First-principles data

Ca<sub>2</sub>SiSe<sub>4</sub> (space group #40) by r2SCAN+rVV10 => E(VB) − E(VB−1) 0.10 eV
AgMgAlCl<sub>6</sub> (space group #163) by DFT-r2SCAN => E(VB) − E(VB−1) 0.00 eV
C<sub>8</sub>H<sub>9</sub>BrO<sub>2</sub> (space group #62) by r2SCAN+rVV10 => E(VB) − E(VB−1) 0.00 eV
Bi3AlS6 (space group Cmc21) by r2SCAN+rVV10 => E(VB) − E(VB−1) 0.00 eV
NH<sub>4</sub>Al(CO<sub>3</sub>)(OH)<sub>2</sub> (space group #62) by r2SCAN+rVV10 => E(VB) − E(VB−1) 0.00 eV
K<sub>2</sub>NaTlAs<sub>2</sub> (space group #72) by r2SCAN+rVV10 => E(VB) − E(VB−1) 0.10 eV
BaH<sub>2</sub>Cl<sub>4</sub> (space group #70) by r2SCAN+rVV10 => E(VB) − E(VB−1) 0.03 eV
SrAg2Te2 (space group C2/c) by r2SCAN+rVV10 => E(VB) − E(VB−1) 0.50 eV
SrLa3MgAlO8 (space group Amm2) by DFT-r2SCAN => E(VB) − E(VB−1) 0.00 eV
K2TeI6 (space group P21/c) by r2SCAN+rVV10 => E(VB) − E(VB−1) 0.00 eV
Rb<sub>5</sub>H<sub>4</sub>At (space group #12) by r2SCAN+rVV10 => E(VB) − E(VB−1) 0.06 eV
LaBiO<sub>3</sub> (space group #15) by DFT-r2SCAN => E(VB) − E(VB−1) 0.00 eV
GaH<sub>2</sub>Cl<sub>3</sub> (space group #63) by r2SCAN+rVV10 => E(VB) − E(VB−1) 0.00 eV
CuAlBr<sub>2</sub>Cl<sub>2</sub> (space group #5) by r2SCAN+rVV10 => E(VB) − E(VB−1) 0.00 eV
NbSeCl<sub>3</sub> (space group #13) by r2SCAN+rVV10 => E(VB) − E(VB−1) 0.12 eV
RbK5As2 (space group P3m1) by r2SCAN+rVV10 => E(VB) − E(VB−1) 0.02 eV